First-principles data

Calculations on K3CoCl5 (I4/mcm, #140) with r2SCAN+U+rVV10 yield a distance to the convex hull of 4 meV per atom and a theoretical density of 2.45 g/cm3.

With r2SCAN+U shifted to the HSE06 gap, we obtain for Mn4OF6 (P63mc) a refractive index for 589 nm light polarised normal to the c axis of 1.65 and a c-axis refractive index at 589 nm of 1.67.

Calculations on PbCeCuS4 (P21/m, #11) with r2SCAN meta-GGA yield a calculated band gap with SOC of 0.00 eV.

Calculations on Cs2RuO4 (cesium ruthenate) (Pnma, #62) with r2SCAN meta-GGA yield a stiffness coefficient c44 of 6.5 GPa, a stiffness coefficient c55 of 11.8 GPa and a stiffness coefficient c66 of 10.4 GPa.

With r2SCAN meta-GGA, we obtain for Eu2ZnO2BrCl (I4mm) a calculated min. direct gap of 0.52 eV.

Calculations on Fe2Ir (C2/m, #12) with r2SCAN meta-GGA yield a magnetic moment on the iridium atom of 0.65 Bohr magnetons.

Calculations on InV(PO4)2 (C2/m, #12) with r2SCAN+U yield a slope of E_g versus pressure of 2.8 meV/GPa, a calculated ∂E_g/∂(ln V) of -0.28 eV, a calculated V(∂E_g^dir/∂V) of -0.31 eV, a fractional change in magnetic moment per fractional change in volume of 0.10 and a modulus of hydrostatic compression of 103 GPa.

With r2SCAN+rVV10, we obtain for ordered Sr0.25Ca0.75Te (Cmmm, #65) an electron effective mass of 0.38 m_e.